First-principles data

At the r²SCAN level, an In atom (bonded to 5 O at 2.06 to 2.20 Å) in amorphous InGaO_x (In/Ga = 1/1) (pristine, quenched model 8) (remark: such values missed their lab check, which had only other elements; a learned potential made the glass; the sign means little, as η is near 1) shows a QCC C_Q for In-115 of -151 MHz and an EFG asymmetry parameter η of 0.93.
According to LAK on r2SCAN geometries, an In atom (with a share of the trapped electrons; neighbours O at 2.10, 2.14 and 2.15 Å; nearest metal Zn at 2.63 Å; 2.47 Å from the defect) at interstitial H (charge -1; as a hydroxyl; nearest metals Zn at 2.4 Å, In at 2.5 Å, Zn at 2.7 Å, In at 2.8 Å and In at 3.0 Å) in amorphous In-Ga-Zn-O (In:Ga:Zn = 4:1:1) (remark: such values missed their lab check, which had only other elements; a learned potential made the glass; it may ionize in a larger cell; metals trap two of the electrons, and in HSE06 such forms are almost never as stable as charge +1) has a QCC C_Q for In-115 of -345 MHz and an EFG asymmetry parameter η of 0.32.
According to HSE06 on r2SCAN geometries, an In atom (bonded to 6 O; 3.88 Å from the defect) at an O vacancy holding one H (charge -1; as H on metal; the missing O was bonded to 4 In; nearest metals In at 2.0 Å, In at 2.3 Å, In at 2.3 Å, In at 2.3 Å and In at 3.6 Å) in amorphous InGaO_x (In/Ga = 3/1) (remark: such values missed their lab check, which had only other elements; a learned potential made the glass; it may ionize in a larger cell; metals trap two of the electrons, and in HSE06 such forms are almost never as stable as charge +1; the sign means little, as η is near 1) has a QCC C_Q for In-115 of -224 MHz.
According to HSE06 on r2SCAN geometries, an In atom (bonded to 6 O; 3.43 Å from the defect) at interstitial H (charge +1; as a hydroxyl; nearest metals Ga at 2.5 Å, In at 2.6 Å, Ga at 2.6 Å, In at 2.7 Å and In at 2.8 Å) in amorphous In-Ga-Zn-O (In:Ga:Zn = 3:2:1) (remark: such values missed their lab check, which had only other elements; a learned potential made the glass) has a QCC C_Q for In-115 of 239 MHz.
At the HSE06 on r2SCAN geometries level, an In atom (bonded to 6 O; to 5 O without the defect; 2.80 Å from the defect) at interstitial H (charge -1; as a hydroxyl; nearest metals In at 2.4 Å, In at 2.7 Å, In at 2.8 Å, Ga at 2.9 Å and In at 3.4 Å) in amorphous In-Ga-Zn-O (In:Ga:Zn = 10:1:1) (remark: such values missed their lab check, which had only other elements; a learned potential made the glass; the structure isn't a minimum in HSE06; it may ionize in a larger cell; metals trap two of the electrons, and in HSE06 such forms are almost never as stable as charge +1; includes a lasting rearrangement of the glass) shows a QCC C_Q for In-115 of 479 MHz.
At the HSE06 on r2SCAN geometries level, an In atom (bonded to 6 O at 2.09 to 2.34 Å) in amorphous InGaO_x (In/Ga = 2/1) (pristine, quenched model 7) (remark: such values missed their lab check, which had only other elements; a learned potential made the glass) shows a QCC C_Q for In-115 of -210 MHz.
At the HSE06 on r2SCAN geometries level, an In atom (bonded to 5 O; to 4 O without the defect; 3.53 Å from the defect) at an O vacancy holding one H (charge +1; as H on metal; the missing O was bonded to 2 In and 1 Zn; nearest metals In at 2.0 Å, Zn at 2.1 Å, In at 2.1 Å, Zn at 2.9 Å and Ga at 3.6 Å) in amorphous In-Ga-Zn-O (In:Ga:Zn = 2:1:2) (remark: such values missed their lab check, which had only other elements; a learned potential made the glass) shows a QCC C_Q for In-115 of 241 MHz.
According to HSE06 on r2SCAN geometries, an In atom (bonded to 6 O at 2.09 to 2.52 Å) in amorphous In-Ga-Zn-O (In:Ga:Zn = 2:1:3) (pristine, quenched model 3) (remark: such values missed their lab check, which had only other elements; a learned potential made the glass) has a QCC C_Q for In-115 of 221 MHz.
At the r²SCAN level, an In atom (bonded to 5 O and 1 H; to 5 O without the defect; 2.08 Å from the defect) at an O vacancy with one H 3.4 Å away (charge -1; as H on metal; the missing O was bonded to 3 In and 1 Zn; the metals nearest to the vacant site are Zn at 1.6 Å, In at 1.9 Å, In at 1.9 Å, In at 2.8 Å and In at 3.4 Å) in amorphous InZnO_x (In/Zn = 1/1) (remark: such values missed their lab check, which had only other elements; a learned potential made the glass; it may ionize in a larger cell; metals trap two of the electrons, and in HSE06 such forms are almost never as stable as charge +1) shows a QCC C_Q for In-115 of -147 MHz and an EFG asymmetry parameter η of 0.69.
At the HSE06 on r2SCAN geometries level, an In atom (bonded to 6 O; to 5 O without the defect; 3.64 Å from the defect) at interstitial H (charge -1; as H on metal; nearest metals In at 1.8 Å, In at 2.2 Å, In at 2.8 Å, Ga at 3.6 Å and In at 3.6 Å) in amorphous In-Ga-Zn-O (In:Ga:Zn = 3:1:1) (remark: such values missed their lab check, which had only other elements; a learned potential made the glass; the structure isn't a minimum in HSE06; usually not the lowest form at this charge; includes a lasting rearrangement of the glass) shows a QCC C_Q for In-115 of -264 MHz.
At the HSE06 on r2SCAN geometries level, an In atom (bonded to 6 O at 2.11 to 2.48 Å) in amorphous In-Ga-Zn oxide (In:Ga:Zn = 1:4:1) (defect-free, quenched sample 7) (remark: such values missed their lab check, which had only other elements; a learned potential made the glass) shows a QCC C_Q for In-115 of 213 MHz.
According to r²SCAN, an In atom (bonded to 6 O at 2.10 to 2.28 Å) in amorphous InZnO_x (In/Zn = 2/1) (pristine, quenched model 6) (remark: such values missed their lab check, which had only other elements; a learned potential made the glass) has a QCC C_Q for In-115 of 88 MHz and an EFG asymmetry parameter η of 0.84.